compound & space group & theory & remark & net spin moment [μ_B/atom] \\
\hline
Cu2VO5 & P-1, no. 2 & HSE & - & 0.00 \\
MgMnB4 & Pbam, no. 55 & r²SCAN & - & 0.00 \\
Cr3Fe3BP2 & P-62m & r²SCAN & - & 0.00 \\
Ba2Mn3CuGe4 & P4/nmm, no. 129 & r²SCAN & - & 0.00 \\
K4Sr4PtTi3Ru4O24 & P-43m, no. 215 & r²SCAN & - & 0.15 \\
Y2MoO5 & P4_2/m, no. 84 & r²SCAN & - & 0.00 \\
Sb2N2S3F12 & C2, no. 5 & r²SCAN & - & 0.00 \\
Ta2O3 & R-3, no. 148 & r2SCAN+rVV10 & - & 0.00 \\
SrPtAs2O5 & Pnma, no. 62 & r2SCAN+rVV10 & - & 0.00 \\
perovskite NdRhO3 & Pnma, no. 62 & r²SCAN & 4f moments left out & 0.00 \\
Cu(OH)Br & P4_12_12, no. 92 & r2SCAN+rVV10 & - & 0.00 \\
SrCaFe(PO4)2 & P-1, no. 2 & r2SCAN+U & - & 0.00 \\